First-principles data

With a learned potential (on structures that it relaxed and DFT didn't), we obtain for Mg8Mn3O11 (space group R-3m) (ion: Cu, by: interstitial, directions: 1) a migration barrier for interstitial Cu along the easiest path, by a learned potential of 0.057 eV. With a learned potential (on structures that it relaxed and DFT didn't), we obtain for pyrochlore terbium stannate (ion: Cu, by: interstitial, directions: 1) a migration barrier for interstitial Cu along the easiest path, by a learned potential of 1.578 eV. Calculations on BaV2O6 (space group C222) (ion: Cu, by: interstitial, directions: 1) with a learned potential (on structures that it relaxed and DFT didn't) yield a migration barrier for interstitial Cu along the easiest path, by a learned potential of 0.263 eV. With a learned potential (on structures that it relaxed and DFT didn't), we obtain for tusionite (MnSn(BO3)2) (ion: Cu, by: interstitial, directions: 1) a migration barrier for interstitial Cu along the easiest path, by a learned potential of 0.161 eV. Calculations on ZnCoSi2O6 (space group C2/c, #15) (ion: Cu, by: interstitial, directions: 1) with a learned potential (on structures that it relaxed and DFT didn't) yield a migration barrier for interstitial Cu along the easiest path, by a learned potential of 0.414 eV.